{"formula": "tetragonal MgCdZn₂S₄", "sg": "No. 121", "xc": "TASK", "directionally averaged hole effective mass (harmonic mean) [m_0]": 0.562}
{"formula": "rhombohedral germanium(II) telluride", "case": "Cr substituting for Ge, 3.7% Cr-doped", "xc": "HSE06 hybrid DFT", "net magnetic moment of the simulation cell (spin only) [Bohr magnetons]": 4, "maximum spin magnetic moment on a single atom [Bohr magnetons]": 3.820}
{"formula": "rhombohedral Hf₃Zr₄TiN₈", "sg": "No. 166", "case": "O substituting for N (next to 3 Hf and 3 Zr), 1 in every 16 substituted", "xc": "HSE06 hybrid DFT", "near-Fermi-level density of states (DOS, window half-width ≈ 0.4 eV) [states/eV per atom]": 0.288}
{"formula": "C15 TaV₂", "case": "In substituting for Ta, 1 in every 8 substituted", "xc": "DFT-LDA", "near-Fermi-level density of states (DOS, window half-width ≈ 0.4 eV) [states/eV per atom]": 1.076}
{"formula": "InNbO4", "sg": "P2/c", "case": "Ag substituting for In, 25% Ag", "xc": "DD-RSH-CAM", "remark": "doubtful: the cells may be in different spin or electronic states, so their differences needn't come from the stated change", "net magnetic moment of the simulation cell (spin only) [Bohr magnetons]": 2}
{"formula": "orthorhombic Zr₂VN₃", "sg": "No. 71", "case": "(010) surface plane, 6.7 Å slab", "xc": "DFT-LDA", "remark": "doubtful: it includes the strain energy of another functional's geometry", "surface energy σ [J m⁻²]": 1.69}
{"formula": "tetragonal Rb₃ZnH₅", "sg": "No. 140", "case": "Cu substituting for Zn, 1 in every 4 substituted", "xc": "HSE06 hybrid DFT", "remark": "doubtful: the cell's symmetry or starting geometry may have kept it from a lower structure", "calculated largest gap near EF [eV]": 2.732, "calculated highest occupied to lowest unoccupied eigenvalue gap [eV]": 1.485}
{"formula": "NbAu2", "sg": "P6/mmm", "case": "Sn substituting for Au, 1 in 18", "xc": "r²SCAN+rVV10", "remark": "doubtful", "substitution energy E_sub [eV]": 1.02}
{"formula": "rhombohedral Pb₃SnS₃Se", "sg": "No. 160", "xc": "r2SCAN meta-GGA", "remark": "doubtful", "CBM effective mass [m_0]": 0.14}
{"formula": "Ti3Co2Cu", "sg": "P-3m1", "case": "(10-10) surface, 10.9 Å film", "xc": "EAM (force field)", "surface energy σ [J m⁻²]": 1.91}
{"formula": "monoclinic Cs₂Cd₂OSe₂", "sg": "No. 12", "case": "(010) surface plane, 10.8 Å slab", "xc": "HSE06 hybrid DFT", "calculated band gap [eV]": 2.56}
{"formula": "rhombohedral RuIrNi₂Al₄", "sg": "No. 166", "case": "(11-20) surface plane, 10.4 Å slab", "xc": "HSE06 hybrid DFT", "calculated band gap [eV]": 0.00}
{"formula": "orthorhombic BeHg₂Te₃", "sg": "No. 36", "case": "(100) surface plane, 19.6 Å slab", "xc": "DFT-LDA", "valence band maximum below the vacuum level [eV]": 5.15}
{"formula": "tetragonal ZrRhAg₂", "sg": "No. 139", "case": "(100) surface plane, 3.8 Å slab", "xc": "DFT (PBEsol)", "near-Fermi-level density of states (DOS, window half-width ≈ 0.2 eV) [states/eV per atom]": 0.847}
{"formula": "monoclinic RbHgBr₃", "sg": "No. 12", "xc": "HSE06 hybrid DFT", "cell parameter a [Å]": 14.19, "lattice parameter b [Å]": 10.53, "unit-cell edge length c [Å]": 5.254, "ρ_calc [g/cm^3]": 4.448, "avg. NN distance rNN [Å]": 2.801, "conventional unit cell angle β [degrees]": 89.80}
{"formula": "monoclinic MgSn₂", "sg": "No. 12", "case": "(100) surface plane, 9.5 Å slab", "xc": "MS0", "vacuum work function [eV]": 4.28}
{"formula": "D022 VPt3", "sg": "I4/mmm", "case": "Cu substituting for Pt (site 2 of 2), 1 in 24", "xc": "HSE06 hybrid DFT", "substitution energy E_sub [eV]": 0.43}
{"formula": "rhombohedral TiSTe", "sg": "No. 166", "case": "two-dimensional crystal, 2-layer", "xc": "HSE06+D3(BJ)", "calculated band gap [eV]": 0.00}
{"formula": "orthorhombic LaNi₂SbN", "sg": "No. 63", "xc": "PBEsol+DMFT", "max. long-lived d moment (PM state) [Bohr magnetons]": 0.092, "maximum short-time (τ = 0) d-shell moment [Bohr magnetons]": 1.035, "quasiparticle mass enhancement": 1.393}
{"formula": "trigonal Ti₃Si₅C₈", "sg": "No. 156", "case": "P substituting for Si (site 1 of 5), 20% P-doped", "xc": "r2SCAN meta-GGA", "cell parameter a [Å]": 3.154, "unit-cell edge length c [Å]": 20.93, "⟨d⟩ from the doped site to its 4 NNs [Å]": 1.882, "relative change in volume per atom [%]": -0.819}
{"formula": "YSc3Al4N8", "sg": "Cm", "case": "P substituting for N (site 5 of 8), 3.12% P", "xc": "HSE06 hybrid DFT", "cell parameter a [Å]": 9.728, "unit-cell edge length c [Å]": 8.506, "⟨d⟩ from the doped site to its 6 NNs [Å]": 2.433}
{"formula": "Ca3CrN3", "sg": "Cmcm", "case": "(001) surface, 5.0 Å film", "xc": "HSE06 hybrid DFT", "electron affinity χ [eV]": 2.18}
{"formula": "tetragonal Zr₂Ni₂GaSb", "sg": "No. 122", "case": "(110) surface plane, 8.4 Å slab", "xc": "r²SCAN+rVV10", "vacuum work function [eV]": 3.97}
{"formula": "monoclinic InGa₃N₃As", "sg": "No. 8", "case": "Si substituting for N (next to 3 Ga and 1 In), 1 in every 12 substituted", "xc": "DFT (PBEsol)", "substitution energy E_sub [eV]": 1.24}